DFT results

formula, space group, system, theory, remark, result
GaAlO₃, "Pna2₁, #33", "Al-on-Ga antisite defect (Al_{Ga}), 4a position (0.18, 0.84, 0.19), optimal growth conditions for forming this defect", r2SCAN with HSE06 band edges, "Its formation energy is below zero at every Fermi level, so either the crystal takes up this defect in bulk, or a competing phase that would limit it isn't listed", defect formation energy at mid-gap -0.16 eV
Ag₂SnSeS₂, "Cmc2₁, #36", -, r2SCAN+rVV10, -, energy above hull (E_hull) 40 meV atom⁻¹; E_coh 3.39 eV per atom; density ρ 5.26 g/cm3; ΔHf (incl. SOC) -0.280 eV per atom
SrCuSeF, "P4/nmm, #129", -, r²SCAN, -, energy above hull (E_hull) 0.0 meV atom⁻¹; E_coh 4.53 eV per atom; density ρ 5.70 g/cm3
CaCuRhO₄, "Imma, #74", "(110) face, outermost layer Ca, subsurface 2 O", r²SCAN, -, electron work function 2.4 eV
Li₄UO₅, "I4/m, #87", Nb-for-U substitution (Nb_{U}), DD-RSH-CAM, further charges may be stable, charge-state transition level (+/-) referenced to the VBM 2.08 eV; charge-state transition level (+/-) under the CBM 3.73 eV
Cs₂BeF₄, "P2₁/c, #14", "F vacancy defect (v_{F}), Wyckoff position 4e at (0.03, 0.66, 0.42)", r2SCAN with HSE06 band edges, -, charge-state transition level (+/0) referenced to the VBM 7.06 eV; charge-state transition level (+/0) under the CBM 1.47 eV; charge-state transition level (0/-) referenced to the VBM 8.35 eV; charge-state transition level (0/-) under the CBM 0.17 eV
Y₂PtSi₃, "P6/mmm, #191", "(101̄0) face, outermost layer 2 Y, subsurface PtSi", r²SCAN, -, electron work function 2.5 eV
Sc₃GaO₆, "R3̄, #148", "interstitial O (Oᵢ), defect formation energy minimized over growth conditions", r2SCAN with HSE06 band edges, further charges may be stable, defect formation energy at mid-gap 1.84 eV